First-principles data

| Crystal | Symmetry | Functional | Result |
|---|---|---|---|
| (NH4)3Zr2(SO4)F9·2H2O | C2/m | r2SCAN+rVV10 | calculated minimum direct band gap 5.03 eV |
| K7O2Br3 | No. 139 | DFT-HSE06 | calculated minimum direct band gap 2.20 eV; calculated band gap with SOC 2.20 eV |
| Li2Ti3S6 | No. 12 | DFT-HSE06 | calculated minimum direct band gap 0.93 eV |
| CsGaSiO4 | No. 173 | DFT-HSE06 | calculated minimum direct band gap 6.05 eV; calculated band gap with SOC 6.02 eV |
| nissonite (Cu2Mg2(PO4)2(OH)2·5H2O) | - | DFT-HSE06 | calculated minimum direct band gap 4.36 eV |
| Ra2LaNbO6 | No. 12 | DFT-HSE06 | calculated minimum direct band gap 4.52 eV; calculated band gap with SOC 4.46 eV; calculated SOC-corrected minimum direct gap 4.52 eV |
| In3V2F9 | R-3c | DFT-HSE06 | calculated minimum direct band gap 3.35 eV |
| C20H38N2O8 | No. 2 | DFT-HSE06 | calculated minimum direct band gap 6.34 eV; calculated band gap with SOC 6.31 eV |
| CsLiPuCl6 | P-31c | DFT-HSE06 | calculated minimum direct band gap 2.94 eV |
| C24H36N2O4S2 | No. 2 | DFT-HSE06 | calculated minimum direct band gap 4.76 eV; calculated band gap with SOC 4.76 eV |
| La2YTaO7 | No. 63 | DFT-r2SCAN | calculated minimum direct band gap 4.07 eV; calculated band gap with SOC 3.85 eV |
| Ba3PbCl8 | No. 139 | DFT-HSE06 | calculated minimum direct band gap 5.76 eV; calculated band gap with SOC 4.65 eV; calculated SOC-corrected minimum direct gap 4.89 eV |
| AgPb2PuO6 | R3 | r2SCAN+U | calculated minimum direct band gap 1.43 eV; calculated band gap with SOC 1.08 eV |
| KCd2Cl5 | No. 63 | DFT-HSE06 | calculated minimum direct band gap 4.30 eV; calculated band gap with SOC 4.17 eV |
| (Cl3)(AsF6) | No. 14 | DFT-HSE06 | calculated minimum direct band gap 3.91 eV; calculated band gap with SOC 3.91 eV |
| Tl2FeCl3F | No. 71 | DFT-HSE06 | calculated minimum direct band gap 2.75 eV; calculated band gap with SOC 2.49 eV |